Calculated properties

- Mo(NMe2)4 adsorbed on amorphous SiO2 with 4.1 F per nm², coverage 0.69 per nm², reacted: 1 of its N on 1 Si, its Mo on 2 O, inserted into a surface bond, and in the surface 1 Si-O bond opened: HSE06-D3//r2SCAN+rVV10 (remark: not checked against measurements; one small patch, and a learned potential made the glass; the surface is metastable, as it has a lower form; other products may be lower) energy change on reactive adsorption of the gas-phase molecule (negative if exothermic) -0.88 eV
- GaMe3 adsorbed on Ge(100)-(2×1), with one OH and one H on each dimer, and every OH on the same side of the row, coverage 0.78 per nm², reacted: split into GaC2H7O (with OH from the surface, on O) and CH3 (on Ge), 1 Ga-C bond opened: rev-vdW-DF2//r2SCAN+rVV10 (remark: not checked against measurements; other products may be lower) energy change on reactive adsorption of the gas-phase molecule (negative if exothermic) -1.44 eV
- adsorbed PF5 on hydroxylated alpha-Al2O3(0001), 15.3 bridging OH/nm², coverage 0.73 per nm², reacted: split into POHF4 (with OH from the surface, unbound) and F (on Al), 1 P-F bond opened: RPBE-D3//r2SCAN+rVV10 (remark: not checked against measurements; other products may be lower) energy change on reactive adsorption of the gas-phase molecule (negative if exothermic) -1.61 eV
- HfCl4 on clean Si(111)-(2×2) with adatoms and rest atoms, coverage 0.65 per nm², reacted: split into HfCl3 (on Si) and Cl (on Si), 1 Hf-Cl bond opened: HSE06-D3//r2SCAN+rVV10 (remark: the same calculation in r2SCAN+rVV10 missed its lab check; other products may be lower) energy change on reactive adsorption of the gas-phase molecule (negative if exothermic) -1.93 eV
- atomic O adsorbed on H-covered Ru(0001) (1 ML H in fcc sites), coverage 0.99 per nm², reacted: OH (with H from the surface, on Ru): r2SCAN+rVV10 (remark: not checked against measurements; other products may be lower) energy change on reactive adsorption of the gas-phase molecule (negative if exothermic) -4.90 eV
- ZnEt2 adsorbed on bare β-Ga2O3(010), coverage 0.73 per nm², reacted: split into ZnC2H5 (on Ga and O) and C2H5 (on Ga), 1 Zn-C bond opened: RPBE-D3//r2SCAN+rVV10 (remark: not checked against measurements; the surface is metastable, as it has a lower form; other products may be lower) energy change on reactive adsorption of the gas-phase molecule (negative if exothermic) -2.53 eV
- adsorbed F2 on the O-terminated TiN(111) surface, where O fully occupies the next N layer and every third O carries one H, coverage 1.08 per nm², reacted: split into 2 × F (on Ti), 1 F-F bond opened: RPBE (remark: not checked against measurements; an idealized termination) energy change on reactive adsorption of the gas-phase molecule (negative if exothermic) -7.45 eV
- SiH2I2 on the hydroxylated (0001) surface of hexagonal La2O3 carrying 10.0 OH groups per nm², coverage 0.83 per nm², reacted: split into SiH2I (on O) and I (on La), 1 I-Si bond opened: rev-vdW-DF2//r2SCAN+rVV10 (remark: not checked against measurements; one of several forms of this termination; the surface is metastable, as it has a lower form; other products may be lower) energy change on reactive adsorption of the gas-phase molecule (negative if exothermic) -2.92 eV
- MoO2Cl2 adsorption complex on clean Rh(111), coverage 1.01 per nm², reacted: split into MoO2Cl (on Rh) and Cl (on Rh), 1 Mo-Cl bond opened: vdW-DF2 (remark: the same calculation in r2SCAN+rVV10 missed its lab check; other products may be lower) energy change on reactive adsorption of the gas-phase molecule (negative if exothermic) -1.78 eV
- SiCl2(ads) on β-Si3N4(0001), surface termination 6.0 NH2/nm² + 6.0 NH/nm², coverage 0.67 per nm², reacted: SiNH2Cl2 (with NH2 from the surface, on Si): RPBE-D3//r2SCAN+rVV10 (remark: not checked against measurements; other products may be lower) energy change on reactive adsorption of the gas-phase molecule (negative if exothermic) -1.73 eV
- adsorbed H2S on clean anatase-TiO2(001), coverage 0.78 per nm², reacted: split into SH (on Ti) and H (on O), 1 S-H bond opened: rev-vdW-DF2//r2SCAN+rVV10 (remark: not checked against measurements; the real surface's reconstruction is left out; other products may be lower) energy change on reactive adsorption of the gas-phase molecule (negative if exothermic) -1.46 eV
- adsorption structure of HBr on bare, non-hydroxylated m-ZrO2(-111), coverage 0.75 per nm², reacted: split into Br (on Zr) and H (on O), 1 Br-H bond opened: HSE06-D3//r2SCAN+rVV10 (remark: not checked against measurements; other products may be lower) energy change on reactive adsorption of the gas-phase molecule (negative if exothermic) -2.34 eV
- Si2H6 adsorbed on a freestanding MoS2 monolayer with one S vacancy per 16 top-layer S sites, coverage 0.72 per nm², reacted: split into SiH2 (on Mo) and SiH4 (unbound), 1 Si-H and 1 Si-Si bonds opened and 1 Si-H bond formed: rev-vdW-DF2//r2SCAN+rVV10 (remark: not checked against measurements; other products may be lower) energy change on reactive adsorption of the gas-phase molecule (negative if exothermic) -1.12 eV
- Hf(NMe2)4 adsorbed on hydroxylated wurtzite ZnO(10-10), with 3.0 terminal OH, 3.0 bridging OH and 3.0 H2O per nm², coverage 0.75 per nm², reacted: HfC8H25N4 (with H from the surface, on O): rev-vdW-DF2//r2SCAN+rVV10 (remark: not checked against measurements; other products may be lower) energy change on reactive adsorption of the gas-phase molecule (negative if exothermic) -2.11 eV
- GeBr4 adsorbed on bare Cu(111), coverage 1.14 per nm², reacted: split into GeBr2 (on Cu) and 2 × Br (on Cu), 2 Br-Ge bonds opened: r2SCAN+rVV10 (remark: this method missed its lab check) energy change on reactive adsorption of the gas-phase molecule (negative if exothermic) -4.03 eV
- Hf(NMe2)4 adsorbed on aminated monoclinic HfO2(001), with 3.8 bridging NH2 and 3.8 bridging OH per nm², coverage 0.95 per nm², reacted: HfC8H25N4 (with H from the surface, on N and O): r2SCAN+rVV10 (remark: not checked against measurements; the surface is metastable, as it has a lower form; other products may be lower) energy change on reactive adsorption of the gas-phase molecule (negative if exothermic) -2.02 eV
- HfCp(NMe2)3 adsorbed on Mo(110), with half a layer of O in threefold hollows (2×1), coverage 0.89 per nm², reacted: split into HfC9H17N2 (on Mo and O) and C2H6N (on Mo), 1 Hf-N bond opened: rev-vdW-DF2 (remark: not checked against measurements; other products may be lower) energy change on reactive adsorption of the gas-phase molecule (negative if exothermic) -2.90 eV
- AlCl3 adsorbed on bare Ta(110), coverage 0.81 per nm², reacted: split into Al (on Ta) and 3 × Cl (on Ta), 3 Al-Cl bonds opened: vdW-DF2 (remark: the same calculation in r2SCAN+rVV10 missed its lab check; counts from the monomer, though the vapour can be largely dimers) energy change on reactive adsorption of the gas-phase molecule (negative if exothermic) -3.12 eV
- CF2 on 1 ML H-capped 4H-SiC(0001) (one H atop each top Si), coverage 1.02 per nm², reacted: CHF2 (with H from the surface, on Si): HSE06-D3//r2SCAN+rVV10 (remark: not checked against measurements; other products may be lower) energy change on reactive adsorption of the gas-phase molecule (negative if exothermic) -2.53 eV
- Ru(EtCp)2 adsorbed on bare Ir(111), coverage 0.98 per nm², reacted: split into RuC14H17 (on Ir) and H (on Ir), 4 Ru-C, 1 C-C and 1 C-H bonds opened: r2SCAN+rVV10 (remark: this method missed its lab check; other products may be lower) energy change on reactive adsorption of the gas-phase molecule (negative if exothermic) -3.94 eV
- H2O2 adsorbed on bare Si0.5Ge0.5(100), with buckled dimers (p(2×2)), coverage 0.82 per nm², reacted: split into OH (on Ge and Si) and OH (on Si), 1 O-O bond opened: rev-vdW-DF2//r2SCAN+rVV10 (remark: the same calculation in r2SCAN+rVV10 missed its lab check; one random arrangement of the alloy; other products may be lower) energy change on reactive adsorption of the gas-phase molecule (negative if exothermic) -5.75 eV
- AlMe2(OiPr) adsorbed on bare bixbyite In2O3(111), coverage 0.56 per nm², reacted: split into AlC4H10O (on In and O) and CH3 (on O), 1 Al-C bond opened: r2SCAN+rVV10 (remark: not checked against measurements; electrons probably enter the slab's conduction band, so it's sensitive to the cell and method; counts from the monomer, though the vapour can be largely dimers; other products may be lower) energy change on reactive adsorption of the gas-phase molecule (negative if exothermic) -3.37 eV
- HfCl4 adsorbed on GaAs(110) with one OH on each top Ga and one H on each top As, coverage 0.74 per nm², reacted: split into HfCl3 (on O) and Cl (on Ga), 1 Hf-Cl bond opened: rev-vdW-DF2//r2SCAN+rVV10 (remark: not checked against measurements; the surface is metastable, as it has a lower form; other products may be lower) energy change on reactive adsorption of the gas-phase molecule (negative if exothermic) -1.85 eV
- SF6 adsorbed on bare bixbyite Y2O3(111), coverage 0.52 per nm², reacted: split into SF4 (on Y) and 2 × F (on Y), 2 S-F bonds opened: RPBE-D3//r2SCAN+rVV10 (remark: not checked against measurements; other products may be lower) energy change on reactive adsorption of the gas-phase molecule (negative if exothermic) -1.97 eV
- SnCl4 adsorption complex on clean Co(0001), coverage 1.19 per nm², reacted: split into Sn (on Co) and 4 × Cl (on Co), 4 Sn-Cl bonds opened: rev-vdW-DF2 (remark: the same calculation in r2SCAN+rVV10 missed its lab check) energy change on reactive adsorption of the gas-phase molecule (negative if exothermic) -5.36 eV
- InMe3/Pt(111) adsorption system with no coadsorbates, coverage 0.94 per nm², reacted: split into InCH3 (on Pt) and 2 × CH3 (on Pt), 2 In-C bonds opened: rev-vdW-DF2 (remark: the same calculation in r2SCAN+rVV10 missed its lab check) energy change on reactive adsorption of the gas-phase molecule (negative if exothermic) -3.86 eV
- SiH3(NMe2) adsorbed on bare amorphous InGaZnO4, coverage 0.86 per nm², reacted: split into SiC2H8N (on O and Zn) and H (on Ga), 1 Si-H bond opened: ωB97M-V//r2SCAN+rVV10 (remark: not checked against measurements; one small patch, and a learned potential made the glass; other products may be lower) energy change on reactive adsorption of the gas-phase molecule (negative if exothermic) -3.28 eV
- MeCHO adsorbed on bare α-MoO3(010), coverage 0.77 per nm², reacted: 1 of its C on 1 O, rearranged, and in the adsorbate 1 C-H bond opened and 1 O-H bond formed: RPBE-D3//r2SCAN+rVV10 (remark: other products may be lower) energy change on reactive adsorption of the gas-phase molecule (negative if exothermic) -0.57 eV
- OH adsorbed on hydroxylated rutile SnO2(110), with 4.7 terminal OH and 4.7 bridging OH per nm², coverage 0.78 per nm², reacted: OH2 (with H from the surface, unbound): r2SCAN+rVV10 (remark: not checked against measurements; depends on the slab's thickness; other products may be lower) energy change on reactive adsorption of the gas-phase molecule (negative if exothermic) -0.62 eV
- XeF2/InP(110), clean surface, coverage 0.68 per nm², reacted: split into Xe (unbound), F (on P) and F (on In), 2 Xe-F bonds opened: RPBE-D3//r2SCAN+rVV10 (remark: the same calculation in r2SCAN+rVV10 missed its lab check; other products may be lower) energy change on reactive adsorption of the gas-phase molecule (negative if exothermic) -4.65 eV
- HI adsorption complex on clean W(110), coverage 0.88 per nm², reacted: split into I (on W) and H (on W), 1 I-H bond opened: rev-vdW-DF2 (remark: the same calculation in r2SCAN+rVV10 missed its lab check; other products may be lower) energy change on reactive adsorption of the gas-phase molecule (negative if exothermic) -3.24 eV